InScO3 [R3c] was studied in PET-OMAD-S (machine-learned potential), where its shear modulus (Hill average) equals 62.87 GPa, its Young's modulus (Hill average) equals 167.6 GPa, its elastic constant C11 equals 280.9 GPa, its elastic constant C12 equals 148.7 GPa, its elastic constant C13 equals 123.9 GPa and its elastic constant C33 equals 191.0 GPa.
barium metatantalate (BaTa2O6) [C2/m] was studied in PET-OMAD-S (machine-learned potential), where its shear modulus (Hill average) equals 43.88 GPa, its Young's modulus (Hill average) equals 113.0 GPa, its Poisson's ratio (Hill average) equals 0.287, its longitudinal speed of sound in a polycrystal equals 4.567 km/s, its transverse speed of sound in a polycrystal equals 2.494 km/s and its elastic Debye temperature equals 331.7 K.
HfCo5 [Cmmm] was studied in SevenNet-0 (machine-learned potential), where its shear modulus (Hill average) equals 56.90 GPa, its Young's modulus (Hill average) equals 153.7 GPa, its Poisson's ratio (Hill average) equals 0.350, its longitudinal speed of sound in a polycrystal equals 4.788 km/s, its transverse speed of sound in a polycrystal equals 2.298 km/s and its elastic Debye temperature equals 334.6 K.
Within PET-OMAD-S (machine-learned potential), Ta2WMoP4 [P3m1] is found to have a shear modulus (Hill average) of 115.9 GPa, a Young's modulus (Hill average) of 293.9 GPa, an elastic constant C11 of 284.4 GPa, an elastic constant C12 of 127.7 GPa, an elastic constant C13 of 182.3 GPa and an elastic constant C33 of 407.6 GPa.
Cu5SnSi [P4/mmm] was studied in SevenNet-0 (machine-learned potential), where its shear modulus (Hill average) equals 18.19 GPa, its Young's modulus (Hill average) equals 51.60 GPa, its elastic constant C11 equals 144.3 GPa, its elastic constant C12 equals 82.52 GPa, its elastic constant C13 equals 94.13 GPa and its elastic constant C33 equals 119.0 GPa.
Pd3MgO6 [Cmmm] was studied in PET-OMat-S (machine-learned potential), where its shear modulus (Hill average) equals 69.43 GPa, its Young's modulus (Hill average) equals 183.1 GPa, its Poisson's ratio (Hill average) equals 0.318, its longitudinal speed of sound in a polycrystal equals 6.350 km/s, its transverse speed of sound in a polycrystal equals 3.279 km/s and its elastic Debye temperature equals 487.0 K.
KLuO2 [P63/mmc] was studied in DFT-PBEsol, where its shear modulus (Hill average) equals 56.48 GPa, its Young's modulus (Hill average) equals 140.9 GPa, its elastic constant C11 equals 211.8 GPa, its elastic constant C12 equals 57.29 GPa and its elastic constant C13 equals 35.39 GPa.
antifluorite Na2S [Fm-3m] was studied in DFT-PBEsol, where its shear modulus (Hill average) equals 18.35 GPa, its Young's modulus (Hill average) equals 45.63 GPa, its elastic constant C11 equals 55.40 GPa, its elastic constant C12 equals 16.68 GPa and its elastic constant C44 equals 17.71 GPa. As measured, Na2S (Fm-3m) has a C11 of 81.4 GPa (antifluorite), a C12 of 33.4 GPa (antifluorite) and a C44 of 21.3 GPa (antifluorite).
Within SevenNet-0 (machine-learned potential), BaRh2Zn3 [P6/mmm] (remark: doubtful: it relaxed to a cell whose proportions differ from the given one's by over 8%) is found to have a shear modulus (Hill average) of 25.92 GPa, a Young's modulus (Hill average) of 70.82 GPa, an elastic constant C11 of 104.2 GPa, an elastic constant C12 of 63.98 GPa, an elastic constant C13 of 86.48 GPa and an elastic constant C33 of 148.8 GPa.
Sr3LaFe4C4 [I4mm] was studied in MACE-MPA-0 (machine-learned potential), where its shear modulus (Hill average) equals 35.10 GPa, its Young's modulus (Hill average) equals 88.51 GPa, its elastic constant C11 equals 153.8 GPa, its elastic constant C12 equals 36.72 GPa, its elastic constant C13 equals 25.74 GPa and its elastic constant C33 equals 91.53 GPa.
AgCuZnGeTe4 [I-4] was studied in PET-MAD-S 1.6 (machine-learned potential), where its shear modulus (Hill average) equals 18.71 GPa, its Young's modulus (Hill average) equals 49.68 GPa, its elastic constant C11 equals 62.53 GPa, its elastic constant C12 equals 39.81 GPa, its elastic constant C13 equals 40.70 GPa and its elastic constant C33 equals 63.88 GPa.
Li2AlF6 [P-3m1] was studied in SevenNet-l3i5 (machine-learned potential), where its shear modulus (Hill average) equals 7.07 GPa, its Young's modulus (Hill average) equals 19.48 GPa, its elastic constant C11 equals 79.95 GPa, its elastic constant C12 equals 43.04 GPa, its elastic constant C13 equals 10.55 GPa and its elastic constant C33 equals 20.10 GPa.
Within SevenNet-0 (machine-learned potential), Co2PdSi2 [P4/mbm] is found to have a shear modulus (Hill average) of 57.98 GPa, a Young's modulus (Hill average) of 158.6 GPa, an elastic constant C11 of 262.4 GPa, an elastic constant C12 of 158.4 GPa, an elastic constant C13 of 166.3 GPa and an elastic constant C33 of 291.9 GPa.
Within MACE-MPA-0 (machine-learned potential), Pd3PtNi4Ge2Si2 [I4mm] is found to have a shear modulus (Hill average) of 40.16 GPa, a Young's modulus (Hill average) of 111.3 GPa, a highest zone-centre vibration of the computed cell of 410.7 cm⁻¹, an energy of mixing from Pt2Ni2GeSi and Pd2Ni2GeSi in the P4mm structure of -3.522 meV/atom, a Poisson's ratio (Hill average) of 0.386 and a longitudinal speed of sound in a polycrystal of 4.687 km/s.
AgAl4Si [P4/mmm] was studied in DFT-PBEsol, where its shear modulus (Hill average) equals 31.02 GPa, its Young's modulus (Hill average) equals 82.97 GPa, its elastic constant C11 equals 145.7 GPa, its elastic constant C12 equals 38.09 GPa, its elastic constant C13 equals 67.27 GPa and its elastic constant C33 equals 128.3 GPa.
CsNa2LaI6 [R3] was studied in SevenNet-l3i5+D3(BJ) (machine-learned potential), where its shear modulus (Hill average) equals 3.54 GPa, its Young's modulus (Hill average) equals 9.77 GPa, its elastic constant C11 equals 20.24 GPa, its elastic constant C12 equals 14.07 GPa, its elastic constant C13 equals 9.43 GPa and its elastic constant C33 equals 17.06 GPa.
Within PET-MAD-S 1.6+D3(BJ) (machine-learned potential), LaLuV2O8 [I-4m2] is found to have a shear modulus (Hill average) of 39.11 GPa, a Young's modulus (Hill average) of 105.8 GPa, a highest zone-centre vibration of the computed cell of 871.9 cm⁻¹, an energy of mixing from LaVO4 and LuVO4 in the I41/amd structure of 30.98 meV/atom, a Poisson's ratio (Hill average) of 0.353 and a longitudinal speed of sound in a polycrystal of 5.621 km/s.
NaK3ZrSe4 [P-43m] was studied in PET-OMat-S+D3(BJ) (machine-learned potential), where its shear modulus (Hill average) equals 1.87 GPa, its Young's modulus (Hill average) equals 5.34 GPa, its elastic constant C11 equals 22.23 GPa, its elastic constant C12 equals 7.19 GPa, its elastic constant C44 equals 0.33 GPa and its Poisson's ratio (Hill average) equals 0.427.
AgAuI2 [C2/m] was studied in DFT-PBEsol, where its shear modulus (Hill average) equals 6.93 GPa, its Young's modulus (Hill average) equals 17.32 GPa, its Poisson's ratio (Hill average) equals 0.250, its longitudinal speed of sound in a polycrystal equals 1.686 km/s and its transverse speed of sound in a polycrystal equals 0.973 km/s.
Within PET-OMAD-S (machine-learned potential), Sn5Si7 [Cm] is found to have a shear modulus (Hill average) of 20.86 GPa, a Young's modulus (Hill average) of 54.99 GPa, a Poisson's ratio (Hill average) of 0.318, a Vickers hardness (empirical estimate) of 3.150 GPa, a longitudinal speed of sound in a polycrystal of 4.411 km/s and a transverse speed of sound in a polycrystal of 2.279 km/s.
BaYbB2O6 [R-3] was studied in SevenNet-0 (machine-learned potential), where its shear modulus (Hill average) equals 15.94 GPa, its Young's modulus (Hill average) equals 43.42 GPa, its elastic constant C11 equals 100.7 GPa, its elastic constant C12 equals 54.58 GPa, its elastic constant C13 equals 41.53 GPa and its elastic constant C33 equals 47.80 GPa.
Within PET-OMat-S (machine-learned potential), Rb2CaMgAs2 [P-4m2] is found to have a shear modulus (Hill average) of 13.95 GPa, a Young's modulus (Hill average) of 34.47 GPa, an elastic constant C11 of 50.31 GPa, an elastic constant C12 of 9.22 GPa, an elastic constant C13 of 11.68 GPa and an elastic constant C33 of 32.64 GPa.
L12 Cu3Ag [Pm-3m] was studied in EAM (force field), where its shear modulus (Hill average) equals 20.07 GPa, its Young's modulus (Hill average) equals 56.66 GPa, its elastic constant C11 equals 116.1 GPa, its elastic constant C12 equals 102.9 GPa, its elastic constant C44 equals 40.37 GPa and its Poisson's ratio (Hill average) equals 0.412.
Ba3BeN2O [P4/mmm] was studied in SevenNet-0 (machine-learned potential), where its shear modulus (Hill average) equals 15.55 GPa, its Young's modulus (Hill average) equals 43.14 GPa, its elastic constant C11 equals 93.35 GPa, its elastic constant C12 equals 43.53 GPa, its elastic constant C13 equals 49.07 GPa and its elastic constant C33 equals 106.3 GPa.